Computed values

We ran r2SCAN meta-GGA on a Ga atom (bonded to 4 O; to 5 O without the defect; 2.31 Å from the defect) at an O vacancy with one H 2.4 Å away (charge -1; as H on metal; the missing O was bonded to 3 Ga; the metals nearest to the vacant site are Ga at 1.4 Å, Zn at 2.0 Å, Ga at 2.3 Å, Zn at 3.0 Å and Ga at 3.2 Å) in amorphous indium gallium zinc oxide with an atomic ratio of In:Ga:Zn = 1:2:1 (remark: such values missed their lab check; a learned potential made the glass; metals trap two of the electrons, and in HSE06 such forms are almost never as stable as charge +1) and found that its C_Q (e²qQ/h) of ⁷¹Ga is -27.7 MHz and its EFG tensor asymmetry is 0.29.
We ran HSE06 hybrid DFT on the hydrogen–cadmium complex (Hᵢ–Cd_Ga) in zinc-blende gallium phosphide (charge -1, spin 1/2, about C3v symmetry, nucleus: Ga with 4 P at 2.34 to 2.36 Å, 4.89 Å from the atom with the most spin, mean of 3 alike) (remark: this charge is never the stable one; the isotropic part lacks core polarization) and found that its ⁶⁹Ga isotropic hyperfine coupling is 32.9 MHz and its Ga-69 dipolar hyperfine constant A_dip (A∥ = A_iso + 2A_dip) is 1.02 MHz.
When a Ga atom (bonded to 5 O at 1.84 to 2.09 Å) in a-In-Ga-O (cation ratio In:Ga = 2:1) (no defects, quench #5) is calculated with LAK on r²SCAN geometries (remark: such values missed their lab check; a learned potential made the glass), the C_Q (e²qQ/h) of ⁷¹Ga is -23.8 MHz.
When H diffusion along the Σ9 (221)[1-10] symmetric tilt grain boundary in fcc Ir is calculated with r2SCAN meta-GGA (remark: this method missed its lab check), the excess energy of H on a substitutional site over the most favorable H configuration there is 1.19 eV and the ΔE(H_i) relative to the most stable H state there is 0.00 eV.
When Ag at the hcp Ru (21-31) twin grain boundary (solute coverage of one atom per 0.93 nm²) is calculated with DFT (PBEsol) (remark: only its sign in r2SCAN was checked against measurements), the Rice-Wang change in work of separation per solute atom, solute at its most stable site on either fracture surface (negative if embrittling) is -1.68 eV.
When a Ge atom (bonded to 3 O at 1.75 to 1.78 Å and 1 Ge at 2.77 Å; 1.4 Å from the defect's centre; 2.7 Å into the amorphous GeO2 from the interface) at an O vacancy (charge 0; 3.5 Å into the amorphous GeO2 from the interface) in a stack of GeO₂ film on the Ge(001) substrate is calculated with HSE06 hybrid DFT (remark: one small model of the interface), the ground-state IAO charge of Ge is 1.25 e.
When a Zn atom (bonded to 4 O; to 5 O without the defect; 2.85 Å from the defect) at an O vacancy with one H 3.3 Å away (charge -1; as H on metal; the missing O was bonded to 2 In and 2 Zn; the metals nearest to the vacant site are In at 1.6 Å, Zn at 1.8 Å, Zn at 2.0 Å, Zn at 2.3 Å and Zn at 3.6 Å) in amorphous indium gallium zinc oxide with an atomic ratio of In:Ga:Zn = 5:1:6 is calculated with r2SCAN meta-GGA (remark: not checked against measurements; a learned potential made the glass; it may ionize in a larger cell; metals trap two of the electrons, and in HSE06 such forms are almost never as stable as charge +1; without the cell's charged background, about 0.2 eV higher per unit of positive charge; with the core hole its sign may differ), the initial-state ΔBE(Zn 1s) vs. the Zn mean in the defect-free film is -0.61 eV and the initial-state Zn 1s core-level binding energy shift relative to the same atom in the defect-free structure is 0.07 eV.
We ran HSE06-D3(BJ)//r²SCAN+rVV10 on the reaction O-H* + WCl6 → O-WCl5* + HCl (first ligand exchange) on hydroxylated α-phase Al₂O₃(0001) at 15.3 bridging OH per nm² (simulation cell of area 1.37 nm²) (remark: r2SCAN+rVV10 missed its lab check on barriers; a higher saddle may lie on the way; other bonds change too; the saddle covers only a later part of the step) and found that its effective barrier with desorption included (largest climb from any state to a later one along the reaction path) is 0.47 eV.
We ran LAK on r²SCAN geometries on an O atom (bonded to 3 In and 1 Zn; 3.31 Å from the defect) at an O vacancy with one H 3.7 Å away (charge -1; as H on metal; the missing O was bonded to 1 In and 2 Zn; the metals nearest to the vacant site are Zn at 1.7 Å, In at 1.8 Å, Zn at 1.8 Å, Zn at 3.0 Å and In at 3.4 Å) in a-In-Zn-O (cation ratio In:Zn = 2:1) (remark: such values missed their lab check; a learned potential made the glass; it may ionize in a larger cell; metals trap two of the electrons, and in HSE06 such forms are almost never as stable as charge +1) and found that its electric quadrupole coupling constant C_Q of the O-17 nucleus is 2.98 MHz.
We ran r²SCAN+rVV10 on initially clean RuAl(110) after adsorption of 8.0 N atoms per nm² (cell area 1.00 nm²) (remark: a rebuilt layer, which a real surface needn't reach; r2SCAN+rVV10's magnetism here may be an artefact) and found that its number of broken back bonds per cell is 29.
We ran harmonic transition-state theory on r²SCAN+rVV10//rev-vdW-DF2 on the reaction CoCp(CO)2* → Co(cyclo[CCHCHCHCH])(CO)2* + H* on Co/Si-terminated CoSi(100) precovered with 20.5 Co per nm² (A = 1.56 nm²) (remark: the same calculation in rev-vdW-DF2 missed its lab check on clean surfaces' barriers; the energy of spin polarization is rev-vdW-DF2's; a pose with a barely broken bond is lower; an adsorbate's ring lies on the surface, and has nearly left its metal; an adsorbed state may be short-lived; it may split as it lands; the slab's lower magnetic state isn't used; may be too fast, as any rise to the separated fragments isn't counted) and found that its log10 of the forward rate constant in s⁻¹ at 200 °C is 9.7, its log10 of the forward rate constant in s⁻¹ at 300 °C is 10.2 and its log10 of the forward rate constant in s⁻¹ at 400 °C is 10.5.
When the recoil ejection of GaCl from the surface of rearranged form of amorphous InGaZnO4 with OH, then modified (added HCl: 1.7 per nm²) (kick along the outward normal to the group GaCl as a whole, which has 3 Ga-O bonds to the surface and whose Ga lies 1.71 Å below the highest atom, 1.16 nm² cell at 0 K, one trajectory after a recoil of 9.045 eV, the departing fragment being the kicked atoms with any ligands that hung on them, less any that have broken away) is calculated with r²SCAN molecular dynamics (remark: may be off, as the trajectory didn't conserve energy well; a learned potential made the glass), the backward pull on the departing fragment at 13.3 fs is 3.68 eV/Å, the backward pull on the departing fragment at 26.8 fs is 4.94 eV/Å, the backward pull on the departing fragment at 44.8 fs is 4.10 eV/Å, the backward pull on the departing fragment at 68.8 fs is 2.29 eV/Å, the backward pull on the departing fragment at 100.3 fs is 0.59 eV/Å and the backward pull on the departing fragment at 139.3 fs is 0.59 eV/Å.
When Zr-O bond breaking by HCl(aq) in ZrO₂ modeled as a Zr(OH)F₂-OZr(OH)₃ cluster (with 3 extra waters treated explicitly, 1 mol L⁻¹ preassembled etchant, metal first coordinates the incoming group) is calculated with PBE0-D3(BJ)/SMD//B3LYP-D4 (remark: this method missed its lab check; the change with temperature is unreliable; the metal has fewer neighbors than in many solids, so may react far more easily than its film; the metal may hold too few waters; ωB97M-V's barriers on metals are below measured ones; forms with a further bridge, which can be much lower, were left out), the log₁₀(k_TST/s⁻¹) per bond (80 °C, [preassociated etchant] = 1 M) is 6.0.
We ran r²SCAN+rVV10 on one Hf atom on free-standing monolayer 1H-MoSe2 with a vacancy of one Mo and all its six Se neighbours (remark: not checked against measurements; the empty opening is metastable; leaving the opening costs more) and found that its trans-sheet penetration energy barrier measured from the deepest adsorption or binding site is 0.40 eV.
When an ordered monolayer of the carboxylic acid C3H6O2 (R-COOH → RCOO* + ½ H2, R = ethyl) on pristine Ta(110) (areal density 5.21 nm⁻², 2-molecule supercell) is calculated with optB88-vdW on rev-vdW-DF2 geometries (remark: not checked against measurements; a carboxylate has bent over, and binds through its carbon too), the reaction energy per molecule relative to the uncoated surface and gas-phase molecules (negative = favorable) is -3.36 eV.
When an O atom (bonded to 2 In and 1 Ga; 1.75 Å from the defect) at interstitial H (charge +1; as a hydroxyl; nearest metals In at 2.6 Å, Ga at 2.7 Å, In at 2.7 Å, In at 2.9 Å and In at 3.0 Å) in amorphous indium gallium zinc oxide with an atomic ratio of In:Ga:Zn = 3:1:1 is calculated with HSE06 on r²SCAN geometries (remark: such values missed their lab check; a learned potential made the glass), the electric quadrupole coupling constant C_Q of the O-17 nucleus is 2.49 MHz.
We ran r²SCAN+rVV10 on a surface O atom (bonded to H and Hf, and to In of the adsorbate; level with the adsorbate-free surface's top heavy atom) beside the adsorbed product of the step O-H* + InMe3 → O-InMe2* + CH4 on hydroxylated monoclinic HfO₂(-111) slab carrying 2.3 terminal OH groups, 2.3 bridging OH groups and 2.3 H₂O molecules per square nanometer of surface (coverage = 0.76/nm2) (remark: the product may have lower forms) and found that its O–H bond length is 0.97 angstrom, its O–Hf bond length is 2.16 angstrom and its O–In bond length to the adsorbate is 2.14 angstrom.
When an N atom (bonded to 2 C and Sn; one of 2 alike) of intact adsorbed Sn(NMe2)4 on dried amorphous SiO2, with strained, exposed Si and 1.4 free OH per nm² (coverage 0.69 per nm²) is calculated with r²SCAN+rVV10 (remark: one small patch, and a learned potential made the glass; the surface is metastable, as it has a lower form), the N–C bond length is 1.45 angstrom, the N–Sn bond length is 2.01 angstrom and the vertical offset Δz from the highest non-H atom of the pre-adsorption surface is 2.6 angstrom.
When P_ad on TaSi₂(10-12) (Si termination) (1.0 P/nm², most stable site) is calculated with rev-vdW-DF2, the frozen-host frequency of the lowest-lying of the three vibrational modes of the phosphorus atom is 199 cm⁻¹, the middle of the three vibrational frequencies of P (host atoms fixed) is 251 cm⁻¹ and the wavenumber ν̃ of the highest of three localised phosphorus vibrations in a static lattice is 317 cm⁻¹.
When substitutional Ni on the S site in freestanding 1T-HfS₂ monolayer is calculated with HSE06 hybrid DFT (remark: such sites, shapes and spins missed their lab check), the total spin magnetisation (q = +2) is 2 μ_B, the nearest-neighbor distance of the Ni atom (to S) in the +2 charge state is 2.30 angstrom, the vertical height of Ni above the outermost atomic layer of the monolayer, charge state +2 is 0.40 angstrom, the Bader charge on Ni (q = +2) is 0.20 e, the total spin magnetisation (q = +1) is 1 μ_B and the nearest-neighbor distance of the Ni atom (to S) in the +1 charge state is 2.52 angstrom.
We ran PBE0-D3(BJ)/SMD//B3LYP-D4 on Cd-Te bond breaking by HBr(aq) in CdTe modeled as a Cd(OH)(H₂O)₂-TeH cluster (with 3 extra waters treated explicitly, 1 mol L⁻¹ preassembled etchant, metal first coordinates the incoming group) (remark: this method missed its lab check; the metal has fewer neighbors than in many solids, so may react far more easily than its film; the metal may hold too few waters; ωB97M-V's barriers on metals are below measured ones) and found that its largest free energy barrier at 25 °C measured from the reactants or any preceding minimum is 61.1 kJ/mol and its log₁₀(k_TST/s⁻¹) per bond (25 °C, [preassociated etchant] = 1 M) is 2.1.
When the titanium–phosphorus complex (Ti_Si–P_Si) in beta-silicon nitride (lowest formation energy configuration for each q) is calculated with DD-r²SCAN (remark: not checked against measurements), the relaxation volume (charge state +1, electron reservoir at the VBM) is 3.6 Å3, the V_rel (q = +1, EF = CBM) is 5.9 Å3, the slope of defect formation energy vs. (001) biaxial tensile strain, charge state +1, Fermi level at VBM is -38 meV/%, the dE_f/dε for uniaxial stress ∥ [100] (ε > 0 in tension, q = +1, EF = E_VBM, min. over orientations) is -32 meV/% and the maximum strain derivative of the defect formation energy over orientations, uniaxial tension along [100], charge state +1, Fermi level at the VBM is 4 meV/%.
When a C atom (bonded to 2 H, C and Ru) of intact adsorbed RuCpEt(CO)2 on pristine Cu(111) (coverage = 1.14/nm2) is calculated with PBEsol ΔSCF on r²SCAN+rVV10 geometries (remark: its lab check passed, but had no case like this), the C 1s BE (vs. EF, one-point calibration to experiment) is 284.20 eV.
We ran RPBE-D3//r²SCAN+rVV10 on Si(OEt)4 adsorbed on fluorinated β-Ga2O3(010), with 2.9 terminal F and 8.7 bridging F per nm² (0.73 intact molecules per nm²) (remark: not checked against measurements; the surface is metastable, as it has a lower form) and found that its Ead (negative values indicate attraction to the surface) is -1.47 eV.
When an O atom (bonded to 2 In and 1 Ga; 3.36 Å from the defect) at an O vacancy holding two H (charge 0; as two H on metals; the missing O was bonded to 2 In, 1 Ga and 1 Zn; nearest metals Zn at 1.7 Å, Ga at 2.0 Å, In at 2.8 Å, In at 2.8 Å and In at 3.2 Å) in amorphous In-Ga-Zn oxide (In:Ga:Zn = 3:2:1) is calculated with r2SCAN meta-GGA (remark: not checked against measurements; a learned potential made the glass; includes a lasting rearrangement of the glass; with the core hole its sign may differ), the initial-state ΔBE(O 1s) vs. the O mean in the defect-free film is 0.18 eV and the initial-state O 1s core-level binding energy shift relative to the same atom in the defect-free structure is 0.10 eV.
When the zirconium–calcium complex (Zr_Al–Ca_Al) in w-aluminum nitride (+1 charge state, S = 1/2, symmetry close to C1) is calculated with PBEsol on HSE06 geometries, the sum of Al atomic spin populations is 0.02 electrons, the sum of Ca atomic spin populations is 0.05 electrons, the sum of N atomic spin populations is 0.94 electrons and the sum of Zr atomic spin populations is 0.00 electrons.
When V_Si near the SiO₂/Si₀.₇₅Ge₀.₂₅(110) interface (Si₀.₇₅Ge₀.₂₅ pseudomorphic to Si) (d = 8.7 Å from interface 1 into Si₀.₇₅Ge₀.₂₅, NN: 4 Si) is calculated with TASK (remark: one site in one model; a nearby site is lower; a lower state of another sort isn't counted; not converged with the cell's size; the same calculation in HSE06 missed its lab check), the effective correlation energy U for defect charge q = +1 is 0.17 eV and the effective correlation energy U for defect charge q = 0 is 0.79 eV.
When the Mo/o-Hf₀.₅Zr₀.₅O₂/Mo stack in short circuit ((001)-oriented Pca2_1 film, (110)-oriented metal) (8 cation planes thick, ordered alloy, bcc Mo strained to fit the film, abrupt single-domain model, polarization counted from cubic fluorite, polarized from bottom to top, with one added H atom in the bottom electrode, one per 79 Å², neutral cell, planes counted from the interface that the polarization points away from) is calculated with r²SCAN+rVV10 (remark: not checked against measurements), the N(EF) in cation plane 1 is 0.079 per eV per cation, the N(EF) in cation plane 2 is 0.0052 per eV per cation, the N(EF) in cation plane 3 is 0.00028 per eV per cation, the N(EF) in cation plane 4 is 2.2e-05 per eV per cation, the N(EF) in cation plane 5 is 4.7e-05 per eV per cation and the N(EF) in cation plane 6 is 0.00062 per eV per cation.
When a Cl atom (in Cl4Mo; bonded to Mo, and to 2 Ti of the surface) of the adsorbed product of the step MoCl5 → MoCl4* + Cl* on pristine Ti(0001) (coverage = 0.84/nm2) is calculated with RPBE ΔSCF on r²SCAN+rVV10 geometries (remark: not checked against measurements; the product may have lower forms), the Cl 2p3/2 binding energy shift relative to Cl bonded to H in gas-phase HCl (work function of the adsorbate-free surface added) is -3.36 eV.
When Si₃Ge (P-4m2) doped with lead to 7.5×10²⁰ cm⁻³ (6.25% of the germanium sites) (periodically doped ordered alloy, neutral impurities, r2SCAN cell parameters from before doping) is calculated with r2SCAN meta-GGA (remark: not checked against measurements), the average linear lattice expansion if the cell were free to relax is 0.323 %, the Δc/c upon cell relaxation is 0.334 %, the relative linear expansion perpendicular to c expected on cell optimization is 0.317 %, the relative change in lattice parameter per unit dopant concentration is 4.28 Å3 and the calculated ΔEg from dopant-induced strain only is 0.021 eV.
When the Sb atom at the Σ3 twist boundary on the (110) plane of bcc Mo (solute coverage of one atom per 0.84 nm²) is calculated with r2SCAN meta-GGA (remark: this method missed its lab check), the min E_seg vs. substitutional solute in bulk Mo (E_seg < 0: segregation favored) is -0.20 eV.
When the pre-reaction complex of the gas-phase protolysis WCl₃F₂ + HF → WCl₂F₃ + HCl (spin-1/2 state) is calculated with ωB97X-D3(BJ), the S − S(separated reactants) at 298 K and 1 bar is -130.7 J/(mol K), the q_Hirshfeld (first reactant fragment) is -0.15 e and the net spin population on the first reactant fragment is 0.99.